Computed values

N4 Ta1 Ti3 (Pm3̄m); r2SCAN meta-GGA; computed energy gap 0.00 eV